Calculated properties

TiCr2Ga5 in I4/mmm by PBEsol+DMFT (remark: not the ground state) → largest paramagnetic-state d-shell local moment at long times 3.131 μ_B, maximum short-time (τ = 0) d-shell moment 3.478 μ_B
PdMnLaSb2 in P4/nmm, #129 by PBEsol+DMFT → largest paramagnetic-state d-shell local moment at long times 3.292 μ_B, maximum short-time (τ = 0) d-shell moment 3.472 μ_B
VWS3Se in R3m, on the lattice of NbWS3Se by PBEsol+DMFT → largest paramagnetic-state d-shell local moment at long times 0.565 μ_B, maximum short-time (τ = 0) d-shell moment 1.858 μ_B, mass enhancement m*/m 1.545
Ru7Ir in Fm-3m, #225 by PBEsol+DMFT → largest paramagnetic-state d-shell local moment at long times 0.130 μ_B, maximum short-time (τ = 0) d-shell moment 1.595 μ_B, mass enhancement m*/m 1.190
Ni2AgIO6 in R3, #146, (0001) in-plane biaxial strain of +2% by PBEsol+DMFT (remark: not the ground state) → largest paramagnetic-state d-shell local moment at long times 1.909 μ_B, maximum short-time (τ = 0) d-shell moment 1.936 μ_B
Cr3Co in Pm-3n, +1.6% uniaxial strain along [001], other dimensions held by PBEsol+DMFT → largest paramagnetic-state d-shell local moment at long times 0.380 μ_B, maximum short-time (τ = 0) d-shell moment 2.016 μ_B, mass enhancement m*/m 1.494
Sn2VTiS8 in P2/m, #10, (001) in-plane biaxial strain of -1% by PBEsol+DMFT → largest paramagnetic-state d-shell local moment at long times 0.893 μ_B, maximum short-time (τ = 0) d-shell moment 1.872 μ_B, mass enhancement m*/m 1.732
Pt3Pd2Co3 in P3m1, #156 by PBEsol+DMFT → largest paramagnetic-state d-shell local moment at long times 1.622 μ_B, maximum short-time (τ = 0) d-shell moment 1.907 μ_B, mass enhancement m*/m 3.439
CoPd4Zn in P4/mmm, at 12 GPa by PBEsol+DMFT → largest paramagnetic-state d-shell local moment at long times 1.840 μ_B, maximum short-time (τ = 0) d-shell moment 1.964 μ_B
L12 FePt3 in Pm-3m, at 7.5 GPa by PBEsol+DMFT (remark: not the ground state) → largest paramagnetic-state d-shell local moment at long times 2.873 μ_B, maximum short-time (τ = 0) d-shell moment 3.021 μ_B
PbMnSr in P4/nmm, #129, same cell size and shape as SrMnGe by PBEsol+DMFT → largest paramagnetic-state d-shell local moment at long times 3.188 μ_B, maximum short-time (τ = 0) d-shell moment 3.407 μ_B
FeGeO3 in Cmcm by PBEsol+DMFT → largest paramagnetic-state d-shell local moment at long times 3.874 μ_B, maximum short-time (τ = 0) d-shell moment 3.891 μ_B
chromium monocarbide in Cmcm, #63 by PBEsol+DMFT → largest paramagnetic-state d-shell local moment at long times 0.157 μ_B, maximum short-time (τ = 0) d-shell moment 1.828 μ_B, mass enhancement m*/m 1.191
FeIrAs in P-62m by PBEsol+DMFT → largest paramagnetic-state d-shell local moment at long times 2.184 μ_B, maximum short-time (τ = 0) d-shell moment 2.502 μ_B
ZrNiGeAs in P4/nmm, #129, 2 GPa by PBEsol+DMFT → largest paramagnetic-state d-shell local moment at long times 0.146 μ_B, maximum short-time (τ = 0) d-shell moment 0.981 μ_B, mass enhancement m*/m 1.263
Mn5Ge2 in C2/c, #15 by PBEsol+DMFT → largest paramagnetic-state d-shell local moment at long times 3.330 μ_B, maximum short-time (τ = 0) d-shell moment 3.529 μ_B
Cu7Nb in Fm-3m, #225, (001) in-plane biaxial strain of -0.8% by PBEsol+DMFT → largest paramagnetic-state d-shell local moment at long times 1.045 μ_B, maximum short-time (τ = 0) d-shell moment 2.017 μ_B
Ni6PdFe5 in Cmmm, #65 by PBEsol+DMFT → largest paramagnetic-state d-shell local moment at long times 2.389 μ_B, maximum short-time (τ = 0) d-shell moment 2.669 μ_B
FePt2Co in P4/mmm, #123 by PBEsol+DMFT → largest paramagnetic-state d-shell local moment at long times 2.544 μ_B, maximum short-time (τ = 0) d-shell moment 2.800 μ_B
PdErO2 in R-3m, #166 by PBEsol+DMFT → largest paramagnetic-state d-shell local moment at long times 0.141 μ_B, maximum short-time (τ = 0) d-shell moment 0.884 μ_B, mass enhancement m*/m 1.444
Ga2Ni2LaMg in P-3m1, #164 by PBEsol+DMFT → largest paramagnetic-state d-shell local moment at long times 0.056 μ_B, maximum short-time (τ = 0) d-shell moment 0.967 μ_B, mass enhancement m*/m 1.146
MoTiP2 in P6_3/mmc, #194 by PBEsol+DMFT → largest paramagnetic-state d-shell local moment at long times 0.160 μ_B, maximum short-time (τ = 0) d-shell moment 1.732 μ_B, mass enhancement m*/m 1.153
AlCoIrMn in P4/nmm, #129, under uniaxial strain of +2.4% in the [001] direction, other dimensions fixed by PBEsol+DMFT → largest paramagnetic-state d-shell local moment at long times 3.528 μ_B, maximum short-time (τ = 0) d-shell moment 3.701 μ_B
Cu2Pd8Fe in C2/m, #12, (001) in-plane biaxial strain of -2% by PBEsol+DMFT → largest paramagnetic-state d-shell local moment at long times 3.016 μ_B, maximum short-time (τ = 0) d-shell moment 3.119 μ_B